Crystal & Symmetry & Theory & Result \\
\hline
tetragonal Mg₄Ni₃Sn₈ & P4̄m2, No. 115 & r2SCAN & Drude plasma energy ħΩ_p 4.82 eV; rms Fermi velocity ⟨v_F²⟩^(1/2) 6.32 ×10⁵ m/s; product of resistivity and mean free path 14.0 ×10⁻¹⁶ Ω m²; ħω_p,min 3.52 eV; plasma frequency along the direction where it is highest 5.35 eV; ρλ along the most favorable axis 11.3 ×10⁻¹⁶ Ω m² \\
hexagonal V₅Si₃B & P6₃/mcm, No. 193 & r2SCAN & Drude plasma energy ħΩ_p 2.93 eV; rms Fermi velocity ⟨v_F²⟩^(1/2) 2.61 ×10⁵ m/s; product of resistivity and mean free path 16.0 ×10⁻¹⁶ Ω m²; ħω_p,min 2.73 eV; plasma frequency along the direction where it is highest 3.28 eV; ρλ along the most favorable axis 13.4 ×10⁻¹⁶ Ω m² \\
tetragonal AcFeCoB₂ & I4̄m2, No. 119 & r2SCAN & Drude plasma energy ħΩ_p 2.41 eV; rms Fermi velocity ⟨v_F²⟩^(1/2) 2.92 ×10⁵ m/s; product of resistivity and mean free path 28.5 ×10⁻¹⁶ Ω m²; ħω_p,min 2.34 eV; plasma frequency along the direction where it is highest 2.53 eV; ρλ along the most favorable axis 27.6 ×10⁻¹⁶ Ω m² \\
orthorhombic Ti₄CN₂ & Cmcm, No. 63 & r2SCAN & Drude plasma energy ħΩ_p 2.32 eV; rms Fermi velocity ⟨v_F²⟩^(1/2) 2.86 ×10⁵ m/s; product of resistivity and mean free path 27.8 ×10⁻¹⁶ Ω m²; ħω_p,min 1.89 eV; plasma frequency along the direction where it is highest 2.53 eV; ρλ along the most favorable axis 22.0 ×10⁻¹⁶ Ω m² \\
cubic ordered Hf₀.₅Zr₀.₅Mo₂ & F4̄3m, No. 216 & r2SCAN & Drude plasma energy ħΩ_p 5.11 eV; rms Fermi velocity ⟨v_F²⟩^(1/2) 6.06 ×10⁵ m/s; product of resistivity and mean free path 12.1 ×10⁻¹⁶ Ω m² \\
monoclinic Ni₃Rh₄Ir₂ & C2/m, No. 12 & r2SCAN & Drude plasma energy ħΩ_p 4.74 eV; rms Fermi velocity ⟨v_F²⟩^(1/2) 3.03 ×10⁵ m/s; product of resistivity and mean free path 7.47 ×10⁻¹⁶ Ω m²; ħω_p,min 4.44 eV; plasma frequency along the direction where it is highest 4.96 eV; ρλ along the most favorable axis 6.83 ×10⁻¹⁶ Ω m² \\
ScMgZr2 & P4mm & r2SCAN & Drude plasma energy ħΩ_p 2.81 eV; rms Fermi velocity ⟨v_F²⟩^(1/2) 2.51 ×10⁵ m/s; product of resistivity and mean free path 17.7 ×10⁻¹⁶ Ω m²; ħω_p,min 1.91 eV; plasma frequency along the direction where it is highest 3.17 eV; ρλ along the most favorable axis 13.9 ×10⁻¹⁶ Ω m² \\
Sr2TlSi2 & Cmmm & r2SCAN & Drude plasma energy ħΩ_p 4.32 eV; rms Fermi velocity ⟨v_F²⟩^(1/2) 7.08 ×10⁵ m/s; product of resistivity and mean free path 19.7 ×10⁻¹⁶ Ω m²; ħω_p,min 3.40 eV; plasma frequency along the direction where it is highest 4.89 eV; ρλ along the most favorable axis 16.2 ×10⁻¹⁶ Ω m² \\
tetragonal Ca₂InSn & P4/mmm, No. 123 & r2SCAN & Drude plasma energy ħΩ_p 4.67 eV; rms Fermi velocity ⟨v_F²⟩^(1/2) 8.86 ×10⁵ m/s; product of resistivity and mean free path 22.3 ×10⁻¹⁶ Ω m²; ħω_p,min 3.60 eV; plasma frequency along the direction where it is highest 5.13 eV; ρλ along the most favorable axis 21.3 ×10⁻¹⁶ Ω m² \\
FeNi6Ag & P4/mmm & r2SCAN & Drude plasma energy ħΩ_p 6.14 eV; rms Fermi velocity ⟨v_F²⟩^(1/2) 4.67 ×10⁵ m/s; product of resistivity and mean free path 8.21 ×10⁻¹⁶ Ω m²; ħω_p,min 5.96 eV; plasma frequency along the direction where it is highest 6.23 eV; ρλ along the most favorable axis 7.70 ×10⁻¹⁶ Ω m² \\
monoclinic LaNiIn & C2/m, No. 12 & r2SCAN & Drude plasma energy ħΩ_p 3.04 eV; rms Fermi velocity ⟨v_F²⟩^(1/2) 3.83 ×10⁵ m/s; product of resistivity and mean free path 22.6 ×10⁻¹⁶ Ω m²; ħω_p,min 2.71 eV; plasma frequency along the direction where it is highest 3.34 eV; ρλ along the most favorable axis 18.2 ×10⁻¹⁶ Ω m² \\
rhombohedral SrPd₄In₂Ga & R3̄m, No. 166 & r2SCAN & Drude plasma energy ħΩ_p 5.68 eV; rms Fermi velocity ⟨v_F²⟩^(1/2) 7.61 ×10⁵ m/s; product of resistivity and mean free path 12.4 ×10⁻¹⁶ Ω m²; ħω_p,min 4.13 eV; plasma frequency along the direction where it is highest 6.31 eV; ρλ along the most favorable axis 10.1 ×10⁻¹⁶ Ω m² \\
Cu4AuZn4 & I4/mmm & r2SCAN & Drude plasma energy ħΩ_p 8.56 eV; rms Fermi velocity ⟨v_F²⟩^(1/2) 11.5 ×10⁵ m/s; product of resistivity and mean free path 8.03 ×10⁻¹⁶ Ω m² \\
rhombohedral Sr₃Pt₇Si₂ & R3̄m, No. 166 & r2SCAN & Drude plasma energy ħΩ_p 4.47 eV; rms Fermi velocity ⟨v_F²⟩^(1/2) 6.84 ×10⁵ m/s; product of resistivity and mean free path 17.7 ×10⁻¹⁶ Ω m²; ħω_p,min 3.37 eV; plasma frequency along the direction where it is highest 6.11 eV; ρλ along the most favorable axis 10.1 ×10⁻¹⁶ Ω m² \\
monoclinic Ti₂Nb₄Al₃C₃ & C2/c, No. 15 & r2SCAN & Drude plasma energy ħΩ_p 3.56 eV; rms Fermi velocity ⟨v_F²⟩^(1/2) 4.52 ×10⁵ m/s; product of resistivity and mean free path 18.9 ×10⁻¹⁶ Ω m²; ħω_p,min 2.36 eV; plasma frequency along the direction where it is highest 4.03 eV; ρλ along the most favorable axis 15.4 ×10⁻¹⁶ Ω m² \\
rhombohedral Ca₂Pt₃Sn & R3̄m, No. 166 & r2SCAN & Drude plasma energy ħΩ_p 5.03 eV; rms Fermi velocity ⟨v_F²⟩^(1/2) 6.51 ×10⁵ m/s; product of resistivity and mean free path 13.5 ×10⁻¹⁶ Ω m²; ħω_p,min 4.04 eV; plasma frequency along the direction where it is highest 6.58 eV; ρλ along the most favorable axis 8.63 ×10⁻¹⁶ Ω m² \\
monoclinic TiSnS₄ & C2/m, No. 12 & r2SCAN+rVV10 & Drude plasma energy ħΩ_p 0.30 eV; rms Fermi velocity ⟨v_F²⟩^(1/2) 1.55 ×10⁵ m/s; product of resistivity and mean free path 973 ×10⁻¹⁶ Ω m²; ħω_p,min 0.25 eV; plasma frequency along the direction where it is highest 0.34 eV; ρλ along the most favorable axis 775 ×10⁻¹⁶ Ω m² \\
monoclinic Cs₃SnSb₃ & Cm, No. 8 & r2SCAN+rVV10 & Drude plasma energy ħΩ_p 0.24 eV; rms Fermi velocity ⟨v_F²⟩^(1/2) 2.51 ×10⁵ m/s; ħω_p,min 0.13 eV; plasma frequency along the direction where it is highest 0.29 eV \\
Chevrel-phase BiMo₆Se₈ & - & r2SCAN & Drude plasma energy ħΩ_p 1.42 eV; rms Fermi velocity ⟨v_F²⟩^(1/2) 1.84 ×10⁵ m/s; product of resistivity and mean free path 47.0 ×10⁻¹⁶ Ω m²; ħω_p,min 1.23 eV; plasma frequency along the direction where it is highest 1.74 eV; ρλ along the most favorable axis 30.9 ×10⁻¹⁶ Ω m² \\
orthorhombic Nb₃Mn₂Al₃ & Immm, No. 71 & r2SCAN & Drude plasma energy ħΩ_p 2.80 eV; rms Fermi velocity ⟨v_F²⟩^(1/2) 3.10 ×10⁵ m/s; product of resistivity and mean free path 20.5 ×10⁻¹⁶ Ω m²; ħω_p,min 1.94 eV; plasma frequency along the direction where it is highest 3.57 eV; ρλ along the most favorable axis 13.8 ×10⁻¹⁶ Ω m² \\
hexagonal Fe₂P & P6̄2m, No. 189 & r2SCAN & Drude plasma energy ħΩ_p 2.10 eV; rms Fermi velocity ⟨v_F²⟩^(1/2) 2.09 ×10⁵ m/s; product of resistivity and mean free path 28.1 ×10⁻¹⁶ Ω m²; ħω_p,min 1.87 eV; plasma frequency along the direction where it is highest 2.21 eV; ρλ along the most favorable axis 27.1 ×10⁻¹⁶ Ω m² \\
tetragonal ScIn & P4/mmm, No. 123 & r2SCAN & Drude plasma energy ħΩ_p 3.98 eV; rms Fermi velocity ⟨v_F²⟩^(1/2) 4.98 ×10⁵ m/s; product of resistivity and mean free path 17.6 ×10⁻¹⁶ Ω m²; ħω_p,min 3.89 eV; plasma frequency along the direction where it is highest 4.02 eV; ρλ along the most favorable axis 16.8 ×10⁻¹⁶ Ω m² \\
hexagonal GdRhIn & P6̄2m, No. 189 & r2SCAN & Drude plasma energy ħΩ_p 2.57 eV; rms Fermi velocity ⟨v_F²⟩^(1/2) 3.03 ×10⁵ m/s; product of resistivity and mean free path 25.3 ×10⁻¹⁶ Ω m²; ħω_p,min 2.06 eV; plasma frequency along the direction where it is highest 3.37 eV; ρλ along the most favorable axis 16.4 ×10⁻¹⁶ Ω m² \\
ZrGa3 & Pm-3m & r2SCAN & Drude plasma energy ħΩ_p 7.67 eV; rms Fermi velocity ⟨v_F²⟩^(1/2) 10.0 ×10⁵ m/s; product of resistivity and mean free path 8.95 ×10⁻¹⁶ Ω m² \\
AgV2S4 & C2/m & r2SCAN & Drude plasma energy ħΩ_p 1.42 eV; rms Fermi velocity ⟨v_F²⟩^(1/2) 1.96 ×10⁵ m/s; product of resistivity and mean free path 50.9 ×10⁻¹⁶ Ω m²; ħω_p,min 0.80 eV; plasma frequency along the direction where it is highest 1.79 eV; ρλ along the most favorable axis 30.8 ×10⁻¹⁶ Ω m² \\
cubic Sc₄ON₃ & Pm3̄m, No. 221 & r2SCAN & Drude plasma energy ħΩ_p 4.53 eV; rms Fermi velocity ⟨v_F²⟩^(1/2) 7.28 ×10⁵ m/s; product of resistivity and mean free path 17.6 ×10⁻¹⁶ Ω m² \\
triclinic Au₅Ga₂Bi₂ & P1̄, No. 2 & r2SCAN & Drude plasma energy ħΩ_p 4.74 eV; rms Fermi velocity ⟨v_F²⟩^(1/2) 7.42 ×10⁵ m/s; product of resistivity and mean free path 17.2 ×10⁻¹⁶ Ω m²; ħω_p,min 3.65 eV; plasma frequency along the direction where it is highest 5.74 eV; ρλ along the most favorable axis 12.2 ×10⁻¹⁶ Ω m² \\
orthorhombic Ag₅Al₇ & Amm2, No. 38 & r2SCAN & Drude plasma energy ħΩ_p 6.47 eV; rms Fermi velocity ⟨v_F²⟩^(1/2) 9.55 ×10⁵ m/s; product of resistivity and mean free path 11.9 ×10⁻¹⁶ Ω m²; ħω_p,min 5.68 eV; plasma frequency along the direction where it is highest 7.19 eV; ρλ along the most favorable axis 10.0 ×10⁻¹⁶ Ω m² \\
tetragonal Pd₅AlTe & P4/mmm, No. 123 & r2SCAN & Drude plasma energy ħΩ_p 3.37 eV; rms Fermi velocity ⟨v_F²⟩^(1/2) 3.75 ×10⁵ m/s; product of resistivity and mean free path 18.4 ×10⁻¹⁶ Ω m²; ħω_p,min 3.31 eV; plasma frequency along the direction where it is highest 3.40 eV; ρλ along the most favorable axis 17.6 ×10⁻¹⁶ Ω m² \\
Ta4AuC2P & P-6m2 & r2SCAN & Drude plasma energy ħΩ_p 4.11 eV; rms Fermi velocity ⟨v_F²⟩^(1/2) 5.05 ×10⁵ m/s; product of resistivity and mean free path 15.7 ×10⁻¹⁶ Ω m²; ħω_p,min 3.31 eV; plasma frequency along the direction where it is highest 4.46 eV; ρλ along the most favorable axis 13.5 ×10⁻¹⁶ Ω m² \\
hexagonal Sc₃Ni₂RhSn₃ & P6̄2m, No. 189 & r2SCAN & Drude plasma energy ħΩ_p 2.96 eV; rms Fermi velocity ⟨v_F²⟩^(1/2) 4.10 ×10⁵ m/s; product of resistivity and mean free path 24.1 ×10⁻¹⁶ Ω m²; ħω_p,min 1.22 eV; plasma frequency along the direction where it is highest 4.83 eV; ρλ along the most favorable axis 9.45 ×10⁻¹⁶ Ω m² \\
hexagonal MgRh₃B₂ & P6/mmm, No. 191 & r2SCAN & Drude plasma energy ħΩ_p 4.40 eV; rms Fermi velocity ⟨v_F²⟩^(1/2) 7.39 ×10⁵ m/s; product of resistivity and mean free path 19.0 ×10⁻¹⁶ Ω m²; ħω_p,min 4.11 eV; plasma frequency along the direction where it is highest 4.94 eV; ρλ along the most favorable axis 15.7 ×10⁻¹⁶ Ω m² \\